Computed values

At the r²SCAN+rVV10 level, Se3S5 (space group I4/mmm) (remark: doubtful: it includes the strain energy of another functional's geometry) shows an energy of mixing from S and Se in the Cmmm structure of 8.508 meV/atom.
At the r²SCAN+rVV10 level, tetragonal Se7S (space group No. 139) (remark: doubtful: it includes the strain energy of another functional's geometry) shows an energy of mixing from S and Se in the Cmmm structure of 4.640 meV/atom.